First-principles data

We ran r2SCAN on an O atom (bonded to 1 In, 1 Ga and 1 Zn; 3.30 Å from the defect) at an O vacancy (charge 0; the missing O was bonded to 1 In, 1 Ga and 1 Zn; nearest metals In at 1.8 Å, Ga at 2.5 Å, Zn at 2.6 Å, Zn at 2.7 Å and In at 3.3 Å) in amorphous indium gallium zinc oxide with an atomic ratio of In:Ga:Zn = 3:2:1 (remark: not checked against measurements; a learned potential made the glass; it may ionize in a larger cell; with the core hole its sign may differ) and found that its initial-state O 1s binding-energy shift (relative to its element's mean in the defect-free film) is 0.27 eV and its initial-state O 1s binding-energy shift (relative to the same atom without the defect) is -0.02 eV.
When the 14 O atoms (those within 4 Å of the defect) at an O vacancy holding one H (charge -1; as H on metal; the missing O was bonded to 2 In and 1 Ga; nearest metals Ga at 1.5 Å, In at 1.8 Å, In at 2.3 Å, Ga at 3.0 Å and Ga at 3.3 Å) in In-Ga-O in the amorphous phase (In:Ga at. ratio 1:1) is calculated with r2SCAN (remark: not checked against measurements; a learned potential made the glass; it may ionize in a larger cell; metals trap two of the electrons, and in HSE06 such forms are almost never as stable as charge +1; without the cell's charged background, about 0.2 eV higher per unit of positive charge), the mean initial-state O 1s binding-energy shift (relative to the same atoms without the defect) is -0.11 eV.
When Sc- and H-doped o-ZrO2 (Pca2₁), Sc on 6.25% of cation sites and H on 3.12% of anion sites (0 GPa, Zr30Sc2O62H2 quasirandom supercell, single configuration, single domain, 1-axis on the long axis, 3-axis on the polarization vector as defined from cubic fluorite) is calculated with PBEsol (remark: not checked against measurements), the piezoelectric constant d33 is -2.2 pm/V, the piezoelectric constant d31 is -2.1 pm/V, the piezoelectric constant d32 is -3.1 pm/V, the piezoelectric constant d15 is -3.0 pm/V, the piezoelectric constant d24 is 8.8 pm/V and the piezoelectric constant d33,f of a clamped film (along c) is -3.85 pm/V.
When the band of the O-H stretch of hydrogen-bonded OH bonded to Ga and In (one mode per cell) at the reacting site after the step O-H* + O-AlCl2* → (O)2AlCl* + HCl (earlier: AlCl3 monomer binds at O-H and loses Cl as HCl) on amorphous InGaZnO4 with 6.9 OH/nm² (cell area 1.2 nm²) is calculated with PBEsol (remark: one small patch, and a learned potential made the glass; other bonds also changed, which the equation doesn't show; the product may have lower forms), the mean length of the stretching bonds is 1.028 Å.
When a regular Ge-Ge bond with added 2 F near the interface of GeO2 on Ge(001) (1.1 Å into the Ge from interface 1) is calculated with r2SCAN (remark: one site in one model; not checked against measurements), the binding energy (positive if bound) relative to 2 free F atoms (charge 0 before and after) is 8.13 eV, the binding energy (positive if bound) relative to 2 free F atoms (Fermi level at the VBM of Ge) is 8.13 eV, the binding energy (positive if bound) relative to 2 free F atoms (Fermi level at mid-gap of Ge) is 8.13 eV and the binding energy (positive if bound) relative to 2 free F atoms (Fermi level at the CBM of Ge) is 8.13 eV.
We ran optB86b-vdW on an S/S-interfaced GaSe-type In2SSe bilayer, atomic planes Se-In-In-S-S-In-In-Se from the bottom, sliding AbbA BccB to AbbA CaaC (stacking written from the bottom layer up, anion sites capitalized) (remark: not checked against measurements; sensitive to the choice of valence shells) and found that its energy of a shear domain wall (Frenkel-Kontorova model) is 0.707 eV/nm, its energy of a tensile domain wall (Frenkel-Kontorova model) is 1.177 eV/nm and its width of a tensile domain wall (Frenkel-Kontorova model) is 5.14 nm.
When Cu(hfac)2 adsorbed on Al/Cu-terminated η2-CuAl(001) (axes b < c < a) (hfac: hexafluoroacetylacetonate) is calculated with RPBE//rev-vdW-DF2 (remark: the same calculation in rev-vdW-DF2 missed its lab check), the adsorption energy (negative if bound) is -2.63 eV and the formation energy (against Cu(s), H2O(g), CH4(g), HF(g) and H2(g)) is 21.02 eV.
We ran PBEsol on polar orthorhombic (Pca21) HfO2 with La on 12.5% of the cation sites and compensating vacancies on 3.12% of the O sites (lattice-matched to the polar phase's (001) plane under 0% biaxial strain, own minimum-energy orientation, cation disorder from a single Hf28La4O62 SQS) (remark: not checked against measurements) and found that its shortest edge of the pseudocubic cell is 5.091 Å, its middle edge of the pseudocubic cell is 5.140 Å and its longest edge of the pseudocubic cell is 5.261 Å.
When Ga2SeTe2 quintuple layer of α-In2Se3 type (Te-Ga-Se-Ga-Te from the top) (relaxed from polar initial positions, fourfold metal on the lower side, sixfold on the upper) is calculated with r2SCAN+rVV10 (remark: not checked against measurements; the polar form has no barrier to reversal; another form is lower than the polar one), the thickness between its outer atomic planes is 6.53 Å, the height of the middle anion above the metals' mean is 0.390 Å, the out-of-plane 2D polarization (positive upward) is -8.37 pC/m and the electrostatic potential step (vacuum above minus below) is -0.946 V.
When the reaction Zr-O + CH3OH → Zr-OCH3 + H-O of one molecule with one Zr-O bond in amorphous-phase ZrO2 (one representative bond, d(Zr–O) = 2.13 Å, forming ∠Zr–O–Zr = 110° and 143°, attacked Zr bound to 6 O, leaving O to 3 Zr) is calculated with PBE0-D3(BJ) on r2SCAN+rVV10 geometries (remark: a learned potential made the glass), the theoretical gap of the cell at Γ (before the molecule comes) is 6.01 eV.
We ran harmonic transition-state theory on rev-vdW-DF2 on the SiHCl2–Cl bond-breaking step SiHCl3* → SiHCl2* + Cl* on Si-terminated t-WSi2(112) with 9.6 CO nm⁻² preadsorbed (surface cell area 1.24 nm²) (remark: this method missed its lab check on clean surfaces' barriers; the layer has a lower arrangement that the search missed; the surface itself rearranges; counts from the reactant's rearranged layer; the top may be too high, as its layer is in a higher form than the reactant's; the search may have missed a lower arrangement of the layer; may include a further rebuilding of the surface; the layer is metastable) and found that its log10 of the reaction probability per collision from the gas (300 °C, if the layer doesn't block it) is -11.1.
When an In atom (bonded to 5 O at 2.09 to 2.21 Å) in amorphous indium gallium zinc oxide with an atomic ratio of In:Ga:Zn = 3:1:1 (pristine structure from quench run 7) is calculated with r2SCAN (remark: such values missed their lab check, which had only other elements; a learned potential made the glass), the quadrupole coupling C_Q of ¹¹⁵In is 275 MHz and the field-gradient asymmetry η is 0.89.
When Sb on Ga's site in luzonite Ga3AlAs4 in P-43m (an ordered alloy, with the pure elements as reservoirs) is calculated with rev-vdW-DF2 with HSE06 band edges (remark: not checked against measurements), the formation energy with Fermi level in mid gap is 2.38 eV and the most stable charge with Fermi level in mid gap is 1 e.
We ran r2SCAN on Zn on Si's site near the interface of pseudomorphic Si0.75Ge0.25 on Si(001) (depth 2.0 Å in Si (interface 1), site coordinated by 4 Si) (remark: one site in one model; the same calculation in HSE06 missed its lab check) and found that its transition level above valence band of Si0.75Ge0.25 (-1/-2) is 0.23 eV.
When intact adsorbed hexafluoroacetylacetone (enol) on bare Cu2O (111) substrate (areal coverage of 0.81 per square nanometer) is calculated with r2SCAN on r2SCAN+rVV10 geometries (remark: another termination may be more stable; the surface is metastable, as it has a lower form; includes a rearrangement of the slab; at best metastable, as a reacted form is lower), the shift of the vacuum level by the adsorbate (relative to the adsorbate-free surface) is 0.44 eV.
We ran r2SCAN+rVV10 on a C atom (in C4HF6; bonded to 2 C and F) of reacted hexafluorobutadiene (turned into C4HF6 (with H from the slab, on Hf and O)) on hydroxylated monoclinic HfO2 (001) facet with 7.6 μ-OH groups per nm² (areal coverage of 0.95 per square nanometer) (remark: other products may be lower) and found that its shortest bond length C-C is 1.33 Å, its longest bond length C-C is 1.46 Å, its bond length C-F is 1.34 Å and its height above the adsorbate-free surface's top heavy atom is 3.0 Å.